Simulation summary

Within PBE0-D3(BJ)//ωB97X-D3(BJ), gaseous CuCl(OH2) (name: aquachlorocopper) (remark: not checked against measurements; the double hybrid and the other functionals disagree) is found to have a vertical ionization potential of 8.97 eV and an adiabatic ionization potential of 8.87 eV.
gaseous GeCl2(PH3) (name: dichloro(phosphine)germanium) was studied in ωB97M-V//ωB97X-D3(BJ) (remark: not checked against measurements), where its vertical ionization potential equals 9.26 eV, its adiabatic ionization potential equals 8.66 eV, its EA (adiabatic, anion made up of loosely associated fragments) equals 1.25 eV and its vertical electron detachment energy of the weakly bound anionic fragment complex equals 1.77 eV.
gaseous Sn(SH)4 (name: tetrakis(sulfanyl)tin) was studied in PBE0-D3(BJ)//ωB97X-D3(BJ) (remark: not checked against measurements), where its vertical ionization potential equals 9.24 eV, its adiabatic ionization potential equals 8.81 eV, its vertical electron affinity equals 0.47 eV, its adiabatic electron affinity EA_ad equals 1.58 eV and its anion VDE equals 2.71 eV.
Within B2GP-PLYP-D3(BJ)//ωB97X-D3(BJ), gaseous AsCl2(NEtMe) (name: dichloro(ethylmethylamino)arsine) (remark: not checked against measurements) is found to have a vertical ionization potential of 9.06 eV, an adiabatic electron affinity EA_ad of 1.29 eV and an anion VDE of 3.03 eV.
Within CCSD(T)//ωB97X-D3(BJ), gaseous SiH2(OiPr) (name: dihydrido(isopropoxo)silicon) (remark: not checked against measurements) is found to have a vertical ionization potential of 7.80 eV, an adiabatic ionization potential of 6.77 eV, a vertical electron affinity of 0.56 eV, an adiabatic electron affinity EA_ad of 1.32 eV and an anion VDE of 2.02 eV.
Within B2GP-PLYP-D3(BJ)//ωB97X-D3(BJ), gaseous InMe(NH2)2 (name: diamido(methyl)indium) (remark: not checked against measurements) is found to have a vertical ionization potential of 8.63 eV, an adiabatic electron affinity EA_ad of 0.26 eV and an anion VDE of 1.01 eV.
gaseous HfCp (name: (cyclopentadienyl)hafnium) was studied in PBE0-D3(BJ)//ωB97X-D3(BJ) (remark: not checked against measurements), where its vertical ionization potential equals 5.97 eV and its vertical electron affinity equals 0.38 eV.
Within ωB97M-V//ωB97X-D3(BJ), gaseous Co(MeCp)(CO)2 (name: dicarbonyl(methylcyclopentadienyl)cobalt) (remark: the double hybrid and the other functionals disagree) is found to have a vertical ionization potential of 7.24 eV and an adiabatic ionization potential of 6.72 eV.
gaseous Fe(CO)(NO) (name: carbonyl(nitrosyl)iron) was studied in ωB97M-V//ωB97X-D3(BJ) (remark: not checked against measurements; spin-contaminated), where its vertical ionization potential equals 7.54 eV, its vertical electron affinity equals 0.94 eV, its adiabatic electron affinity EA_ad equals 1.23 eV and its anion VDE equals 1.77 eV.
Within PBE0-D3(BJ)//ωB97X-D3(BJ), gaseous MoHCl2 (name: dichlorohydridomolybdenum) (remark: not checked against measurements) is found to have a vertical ionization potential of 8.99 eV, an adiabatic ionization potential of 8.77 eV, a vertical electron affinity of 1.78 eV, an adiabatic electron affinity EA_ad of 2.40 eV and an anion VDE of 2.88 eV.
gaseous BMe(NH2)2 (name: diamino(methyl)borane) was studied in PBE0-D3(BJ)//ωB97X-D3(BJ), where its vertical ionization potential equals 9.01 eV.
Within r2SCAN-D4//ωB97X-D3(BJ), gaseous Ge(SH)3 (name: tris(sulfanyl)germanium) (remark: not checked against measurements) is found to have a vertical ionization potential of 7.95 eV, an adiabatic ionization potential of 7.09 eV, a vertical electron affinity of 1.89 eV, an adiabatic electron affinity EA_ad of 2.70 eV and an anion VDE of 3.34 eV.
gaseous InCl3(CO) (name: carbonyltrichloroindium) was studied in B2GP-PLYP-D3(BJ)//ωB97X-D3(BJ) (remark: not checked against measurements), where its vertical ionization potential equals 11.53 eV, its adiabatic ionization potential equals 10.58 eV and its vertical electron affinity equals 0.57 eV.
gaseous WOF4(OMe2) (name: (dimethyl ether)tetrafluorooxotungsten) was studied in ωB97M-V//ωB97X-D3(BJ) (remark: not checked against measurements), where its vertical ionization potential equals 11.50 eV, its adiabatic ionization energy (cation is a weakly bound complex of fragments) equals 10.41 eV, its vertical electron affinity equals 1.31 eV, its adiabatic electron affinity EA_ad equals 1.91 eV and its anion VDE equals 2.60 eV.
gaseous SiClI (name: chloroiodosilylene) was studied in B2GP-PLYP-D3(BJ)//ωB97X-D3(BJ), where its vertical ionization potential equals 9.28 eV and its adiabatic ionization potential equals 8.98 eV.
gaseous GaCl3(NCMe) (name: (acetonitrile)trichlorogallium) was studied in PBE0-D3(BJ)//ωB97X-D3(BJ) (remark: not checked against measurements), where its vertical ionization potential equals 10.21 eV, its adiabatic ionization potential equals 9.69 eV, its EA (adiabatic, anion made up of loosely associated fragments) equals 1.57 eV and its vertical electron detachment energy of the weakly bound anionic fragment complex equals 3.73 eV.
gaseous Ti(CF3)Cl3 (name: trichloro(trifluoromethyl)titanium) was studied in PBE0-D3(BJ)//ωB97X-D3(BJ) (remark: not checked against measurements), where its vertical ionization potential equals 11.12 eV, its adiabatic ionisation potential (AIP) for forming the rearranged cation equals 10.10 eV, its vertical electron affinity equals 2.50 eV, its adiabatic electron affinity EA_ad equals 3.05 eV and its anion VDE equals 3.52 eV.
Within B2GP-PLYP-D3(BJ)//ωB97X-D3(BJ), gaseous InHI2 (name: hydridodiiodoindium) (remark: not checked against measurements) is found to have a vertical ionization potential of 9.41 eV, an adiabatic ionization potential of 9.01 eV and an adiabatic electron affinity EA_ad of 1.80 eV.
Within PBE0-D3(BJ)//ωB97X-D3(BJ), gaseous Al(NH2) (name: amidoaluminium) is found to have a vertical ionization potential of 8.41 eV.
Within r2SCAN-D4//ωB97X-D3(BJ), gaseous PtF6 (name: platinum hexafluoride) (remark: not checked against measurements; includes a large, rough spin-orbit shift) is found to have a vertical ionization potential of 12.86 eV.
Within PBE0-D3(BJ)//ωB97X-D3(BJ), gaseous Rh(NMe2) (name: (dimethylamido)rhodium) (remark: not checked against measurements) is found to have a vertical ionization potential of 6.71 eV, a vertical electron affinity of 0.62 eV, an adiabatic electron affinity EA_ad of 0.65 eV and an anion VDE of 0.75 eV.
Within ωB97M-V//ωB97X-D3(BJ), gaseous SiF2(OMe) (name: difluoro(methoxo)silicon) (remark: not checked against measurements) is found to have a vertical ionization potential of 9.26 eV, an adiabatic ionization potential of 7.76 eV, a vertical electron affinity of 1.27 eV, an adiabatic electron affinity EA_ad of 2.18 eV and an anion VDE of 3.00 eV.
Within PBE0-D3(BJ)//ωB97X-D3(BJ), gaseous InBr2 (name: indium dibromide) (remark: not checked against measurements) is found to have a vertical ionization potential of 8.70 eV, an adiabatic ionization potential of 7.84 eV, a vertical electron affinity of 2.62 eV, an adiabatic electron affinity EA_ad of 3.21 eV and an anion VDE of 3.54 eV.
gaseous BF(OH) (name: fluoro(hydroxo)boron) was studied in CCSD(T)//ωB97X-D3(BJ) (remark: not checked against measurements), where its vertical ionization potential equals 9.33 eV, its adiabatic ionization potential equals 7.63 eV, its vertical electron affinity equals 0.55 eV, its adiabatic electron affinity EA_ad equals 0.82 eV and its anion VDE equals 1.17 eV.
Within ωB97M-V//ωB97X-D3(BJ), gaseous c-C3F6O (name: hexafluoropropylene oxide) is found to have a vertical ionization potential of 12.69 eV.
Within CCSD(T)//ωB97X-D3(BJ), gaseous toluene is found to have a vertical ionization potential of 9.01 eV and an adiabatic ionization potential of 8.81 eV.
gaseous SO2Cl (name: chlorodioxosulfur) was studied in r2SCAN-D4//ωB97X-D3(BJ) (remark: not checked against measurements), where its vertical ionization potential equals 11.05 eV, its adiabatic ionization potential equals 10.00 eV, its vertical electron affinity equals 2.89 eV and its anion VDE equals 4.44 eV.
Within ωB97M-V//ωB97X-D3(BJ), gaseous AlH(PH3) (name: hydrido(phosphine)aluminium) (remark: not checked against measurements) is found to have a vertical ionization potential of 7.42 eV, an adiabatic ionization potential of 7.04 eV, a vertical electron affinity of 0.05 eV, an adiabatic electron affinity EA_ad of 0.14 eV and an anion VDE of 0.29 eV.
gaseous Ge2 (name: digermanium) was studied in r2SCAN-D4//ωB97X-D3(BJ) (remark: not checked against measurements), where its vertical ionization potential equals 7.60 eV, its adiabatic ionization potential equals 7.58 eV, its vertical electron affinity equals 1.94 eV, its adiabatic electron affinity EA_ad equals 1.94 eV and its anion VDE equals 2.04 eV.
gaseous SnHI (name: hydridoiodotin) was studied in ωB97M-V//ωB97X-D3(BJ) (remark: not checked against measurements), where its vertical ionization potential equals 8.83 eV, its adiabatic ionization potential equals 8.69 eV and its adiabatic electron affinity EA_ad equals 1.60 eV.
Within B2GP-PLYP-D3(BJ)//ωB97X-D3(BJ), gaseous TiPhCl3 (name: trichloro(phenyl)titanium) (remark: not checked against measurements) is found to have a vertical ionization potential of 9.53 eV, an adiabatic ionization potential of 9.11 eV, a vertical electron affinity of 1.74 eV, an adiabatic electron affinity EA_ad of 2.23 eV and an anion VDE of 2.57 eV.
gaseous BCl(OH)2 (name: chlorodihydroxyborane) was studied in ωB97M-V//ωB97X-D3(BJ) (remark: not checked against measurements), where its vertical ionization potential equals 12.07 eV and its adiabatic ionization potential equals 11.38 eV.